Simulation summary

compound & case & method & remark & initial-state In 1s binding-energy shift (relative to its element's mean in the defect-free film) [eV] & initial-state In 1s binding-energy shift (relative to the same atom without the defect) [eV] \\
\hline
low-density amorphous InGaZnO4 (4.75 g/cm³) & In atom (bonded to 5 O and 1 H; to 6 O without the defect; 1.94 Å from the defect) at an O vacancy holding two H (charge +2; as one H on metal and a hydroxyl; the missing O was bonded to 1 In and 3 Zn; nearest metals Zn at 1.9 Å, In at 1.9 Å, Zn at 2.0 Å, Zn at 3.1 Å and Zn at 3.2 Å) & r²SCAN & not checked against measurements; a learned potential made the glass; without the cell's charged background, about 0.2 eV higher per unit of positive charge; with the core hole its sign may differ & 0.67 & 0.39 \\